DFT results

At the DFT (LDA) level, CuSbF₄ (space group R3̄m) shows a calculated band gap Eg of 1.04 eV.